PBE0-D3(BJ)//ωB97X-D3(BJ) predicts that Cl⁻ formation from gaseous SnCl₂(NH₂) by electron-induced ion-pair dissociation, leaving SnCl(NH₂)⁺ (remark: not checked against measurements) has a thermochemical threshold energy at 0 K of 7.45 eV. DFT-r2SCAN predicts that a Ga atom (neighbours O at 1.83, 1.83, 1.84 and 1.87 Å; nearest metal Zn at 3.10 Å; 2.27 Å from the defect) at interstitial H (charge +1; as a hydroxyl; nearest metals Ga at 2.3 Å, Zn at 2.3 Å, Ga at 2.4 Å, Ga at 2.6 Å and Zn at 2.8 Å) in amorphous Ga-Zn-O with Ga:Zn = 1:1 (remark: such values missed their lab check; a learned potential made the glass) has a quadrupole coupling C_Q of ⁷¹Ga of 4.7 MHz and a field-gradient asymmetry η of 0.63. rev-vdW-DF2//r2SCAN+rVV10 predicts that tetrakis(dimethylamido)hafnium adsorbed on a full inhibitor layer of acetylacetone (enol) (bound by Hacac + OH* → C5H7O2* + H2O; 3.0 per nm²) on hydroxylated monoclinic ZrO₂(-111) with 4.5 bridging OH nm⁻² (A = 1.33 nm² per cell) (remark: not checked against measurements) has a molecular adsorption energy (negative if bound) of -0.50 eV. r2SCAN+rVV10 predicts that the reaction Ru(chd)(CO)3 → Ru(chd)(CO)2* + CO* (Ru(chd)(CO)3 = tricarbonyl(1,3-cyclohexadiene)ruthenium) on bare Mo(110) surface (A = 1.12 nm² per cell) has a Ru-C distance at the transition state (a bond that the reaction breaks) of 2.80 Å and a lower bound on the transition state's imaginary frequency of 30 cm-1. optB88-vdW//r2SCAN+rVV10 gives the reaction O-H* + CoCp2 → O-Co(C5H5)* + CpH (CoCp2 = bis(cyclopentadienyl)cobalt) at a full inhibitor layer of (dimethylamino)trimethylsilane (bound by SiMe3(NMe2) + H* → SiC3H9* + C2H7N; 0.7 per nm²) on methylated a-SiO₂ (SiOCH model) with 2.8 Si-CH₃ and 1.4 OH per nm² (A = 1.45 nm² per cell) (remark: not checked against measurements; one patch of a glass that a learned potential made; the slab may have a lower form) a transition-state energy (relative to the separated reactants) of 0.79 eV, an activation barrier (from the adsorbed state) of 1.56 eV, a shift of the transition-state energy by the inhibitor (inhibited less uninhibited surface, each at its best site) of 0.50 eV, a reaction energy (from the separated reactants to the adsorbed products) of -0.08 eV and a reaction energy (from the separated reactants to the separated products) of 1.20 eV. HSE06 ΔSCF gives an added F atom (bonded to 1 Si at 1.62 Å; 2.2 Å into the Si from the interface) at a regular Si-Si bond with added 2 F (charge 0; 0.6 Å into the Si from the interface) in a stack of model 3 of the SiO₂/Si(001) interface (remark: atoms' shifts narrowly missed their lab check; one small model of the interface; atoms move off their sites) a core-level F 1s binding energy (from the valence band maximum of Si, calibrated to one measured line) of 685.21 eV. r2SCAN on PBEsol geometries gives randomly placed Al vacancies in Al3Ir (P63/mmc) (6.2 per 100 lattice sites, or 8% of the Al sites) (remark: the perfect host distorts too) a density of states at the Fermi level of 0.18 states/(eV atom). DFT-r2SCAN predicts that a Ga atom (bonded to 4 O; 2.92 Å from the defect) at an O vacancy (charge +2; the missing O was bonded to 2 In and 1 Ga; nearest metals In at 2.3 Å, Ga at 2.9 Å, In at 3.0 Å, Ga at 3.7 Å and Ga at 3.8 Å) in amorphous form of InGaZnO₄ (remark: not checked against measurements; a learned potential made the glass; without the cell's charged background, about 0.2 eV higher per unit of positive charge; with the core hole its sign may differ) has an initial-state Ga 1s binding-energy shift (relative to its element's mean in the defect-free film) of 0.07 eV and an initial-state Ga 1s binding-energy shift (relative to the same atom without the defect) of 0.10 eV. binary-encounter-Bethe (BEB) theory on Hartree-Fock orbitals with an ωB97M-V threshold predicts that gaseous TiCp2Cl2 (name: dichlorobis(cyclopentadienyl)titanium) (remark: not checked against measurements; Hartree-Fock's electronic state may differ from DFT's) has a total electron-impact ionization cross section at 70 eV of 30.3 Å², a total electron-impact ionization cross section at 100 eV of 29.4 Å², a total electron-impact ionization cross section at 200 eV of 23.3 Å², a total electron-impact ionization cross section at 500 eV of 13.7 Å² and a total electron-impact ionization cross section at 1000 eV of 8.27 Å². transition-state theory on RPBE//r2SCAN+rVV10 gives the reaction Ge (adatom) + In (top layer) → Ge (top layer) + In (adatom) (an adatom's exchange into the top layer) on unpassivated clean InN(10-10) surface (A = 1.61 nm² per surface cell) (remark: not checked against measurements) a log10 of the rate constant of crossing the barrier in s⁻¹ (400 °C) of 6.9, a log10 of the rate constant of crossing the barrier in s⁻¹ (550 °C) of 7.9 and a log10 of the rate constant of crossing the barrier in s⁻¹ (700 °C) of 8.5. PBE0-D3(BJ) gives the gas-phase reaction P(OMe)3 → P(OMe)2 + OMe (remark: not checked against measurements) a bond dissociation enthalpy at 298 K of 361.6 kJ/mol and a reaction entropy at 298 K and 1 bar of 178 J/(mol K). RPBE//rev-vdW-DF2 predicts that the reaction SiCl3CH3* → CH3* + SiCl3* on Si-terminated HfSi(210) (axes b < c < a) (remark: not checked against measurements) has a reaction energy (each species adsorbed separately) of -0.08 eV. transition-state theory on ωB97M-V//r2SCAN+rVV10 predicts that the reaction [C4H9S]* + HfI4 → I* + [C4H9S]HfI3 at a full inhibitor layer of butanethiol (bound by BuSH + OH* → C4H9S* + H2O; 3.3 per nm²), less one molecule per cell, on a-HfO₂ with an OH site density of 6.7 sites/nm² (lateral cell area 1.19 nm², under 10 Pa of gas) (remark: not checked against measurements; from a constrained structure, not a true saddle; one patch of a glass that a learned potential made; with estimated vibrations) has a log10 of the rate constant of the reaction from the adsorbed state in s⁻¹ (250 °C) of 11.3. ωB97X-D3(BJ) predicts that the gas-phase ligand exchange Ni(CH2CHCH2)2 + SiH2Cl2 → Ni(CH2CHCH2)Cl + SiH2ClCH2CHCH2 has a reaction entropy at 298 K and 1 bar of 47.7 J/(mol K) and a zero-point contribution to the reaction enthalpy of -1.2 kJ/mol. rev-vdW-DF2 with spin-orbit coupling gives a 3-layer stack of GaS in AbbA CaaC AbbA stacking (stacking sequence read from the bottom up, capital letters denote anions) (remark: not checked against measurements) a mean electrostatic potential at layer 2's atoms minus layer 1's (from the bottom) of 22.6 mV and a mean electrostatic potential at layer 3's atoms minus layer 2's (from the bottom) of -22.6 mV. r2SCAN+rVV10 predicts that the band of the rock of CH3 bonded to N (the 2nd highest in wavenumber of 3 such; 2 modes per cell) at the reacting site after the step Si-H* + HfCp(NMe2)3 → Si-Hf(C5H5)(NMe2)2* + HNMe2 on Si(100)-(2×1):H with one H bonded to each Si of every dimer (in-plane cell area of 1.2 nm²) (remark: not checked against measurements; this method's intensities are noisy on Si and Ge, and weak ones by twofold or more; the product may have lower forms) has an infrared intensity (per cell, field normal to the surface) of 2.0 km/mol.